First-principles data

wurtzite GaN [P63mc], F on N's site, charge 0, C1 symmetry
functional: RPBE at r2SCAN's lattice
average F–Ga bond length over 2 bonds to the defect F: 1.968 Å

ZB gallium arsenide, F-for-As substitution (F_As), orthorhombic C_2v center, charge q = +2
functional: PBEsol at r2SCAN's lattice
⟨d(F–Ga)⟩ (defect F, 2 neighbors, 64-site cell, 1 k-point): 2.058 Å